First-principles data

1. RhCo2 in Immm, (001) surface, 7.7 Å film: PBEsol surface energy 2.63 J/m2
2. FeCoNi in No. 107: MEAM (force field) (remark: without LO-TO splitting) top optical phonon 279 cm-1
3. (112̄0)-oriented Zn₂SSe surface in No. 160, 5.8 Å film: HSE06@PBE ionization energy 6.54 eV
4. MnSe in Fm-3m, (001) surface, 10.2 Å film: MACE-MPA-0 (machine-learned potential) surface energy 0.22 J/m2
5. In2TeS in Pmn21: PBE theoretical band gap 0.33 eV
6. SeS in No. 5: PBE+D3(BJ) shear modulus (Hill average) 12.36 GPa, Young's modulus (Hill average) 30.81 GPa, Poisson's ratio (Hill average) 0.246, longitudinal speed of sound in a polycrystal 3.084 km/s, transverse speed of sound in a polycrystal 1.789 km/s, elastic Debye temperature 205.3 K
7. Na4Sb4Se7S in R3m: r²SCAN+D3(BJ) theoretical band gap 0.97 eV
8. NiFe, film with its surfaces parallel to the (001) planes, about 9 Å thick ({10-10} on the underlying hexagonal axes): r2SCAN density of states within about 0.2 eV of the Fermi level 0.612 states/eV per atom, spin polarisation near the Fermi level -54.69 %, largest spin moment on one atom 3.080 μB
9. GaAl₅N₆ in No. 8, neutral H interstitial (Hᵢ), 36-atom cell: PBE largest shift of a host atom 0.500 Å
10. GaAlB2N4 in P3m1, (11-20) surface, 7.2 Å film: RPBE theoretical smallest direct gap 2.118 eV
11. Al, film with its surfaces parallel to the (0001) planes, about 12 Å thick, with Ge for the outermost Al: PBE (remark: doubtful) density of states within about 0.2 eV of the Fermi level 0.409 states/eV per atom
12. ScAl₂InO₆ in No. 146: HSE06 (remark: doubtful: it includes the strain energy of another functional's geometry) energy of mixing from ScAl3O6 and ScIn3O6 in the R3 structure 53.21 meV/atom
13. 3R-NbS₂ in No. 160, Sb replacing Nb (Sb_Nb), 25% Sb: rev-vdW-DF2 density of states within about 0.4 eV of the Fermi level 0.459 states/eV per atom
14. (100)-oriented TeO₂ surface in No. 96, 9.6 Å film: HSE06 ionization energy 6.48 eV
15. (112̄0)-oriented K₂ClBr surface in No. 166, 9.0 Å film: r2SCAN ionization energy 5.96 eV
16. In3Ga2P4As in Cm, Te substituting for P (site 2 of 4), 1 in 12: PBE lattice constant a 7.259 Å, lattice constant b 4.179 Å, lattice constant c 17.08 Å, mean distance from the doped site to its 4 nearest neighbours 2.828 Å, change in volume per atom 3.339 %
17. Y2ScInAlN5 in Imm2: PBEsol hole mass (harmonic mean over directions) 0.448 m_e
18. (110)-oriented Cu surface, 11.3 Å film: r2SCAN density of states within about 0.2 eV of the Fermi level 0.274 states/eV per atom
19. Ag₃O₄ in No. 14: LDA (remark: doubtful) density of states within about 0.4 eV of the Fermi level 0.416 states/eV per atom
20. LiAg3 in I4/mmm, (100) surface, 7.9 Å film: PBE+D4 work function 3.83 eV
21. BaSeS in No. 9: PBE+D3 theoretical band gap 0.99 eV
22. (100)-oriented TlGaSe₂ surface in No. 140, 15.6 Å film: HSE06@PBE ionization energy 5.78 eV
23. In2Ga2AsSb3 in P1, neutral In-on-Ga antisite (next to 1 As and 3 Sb), 32-atom cell: r2SCAN theoretical gap between filled and empty levels 0.025 eV
24. Mg₂ZnO₃ in No. 164: LDA theoretical widest gap near the Fermi level 2.682 eV, theoretical gap between filled and empty levels 2.682 eV
25. SrAgSeF in P4/nmm, (100) surface, 6.3 Å film: PBE electron affinity 3.08 eV
26. HfTiO₄ in No. 12: HSE03 theoretical band gap 4.08 eV; vs experiment: HfTiO4 (orthorhombic, Pbcn): optical gap 3.42 eV (nanostructure, nanocrystalline sputtered film, allowed indirect transition, optical transmission)
27. ZrTaSi2 in R-3m: PBE density of states within about 0.4 eV of the Fermi level 0.513 states/eV per atom
28. ScSnSbTe4 in R3m, sheet, 1 layer: rev-vdW-DF2 (remark: doubtful) ionization energy 4.62 eV
29. VAlO₃ in No. 148: vdW-DF2 (remark: doubtful) density of states within about 0.4 eV of the Fermi level 0.348 states/eV per atom, spin polarisation near the Fermi level 99.18 %
30. Cd5SeTe4 in R3m, (010) surface, 9.1 Å film: SevenNet-l3i5 (machine-learned potential) surface energy 0.18 J/m2
31. Ga₃AlAs₄ in No. 8, Cd replacing Al (Cd_Al) (site 1 of 2), 1 in 4: PBEsol substitution energy 1.30 eV
32. Ti2CN in P4/mmm, (110) surface, 4.2 Å film: PW91 density of states within about 0.2 eV of the Fermi level 0.372 states/eV per atom